Simulation summary

Within GFN1-xTB (tight binding), Al1 As2 Ga2 P1 (Pm) is found to have a volume per atom of 22.8 Å3/atom.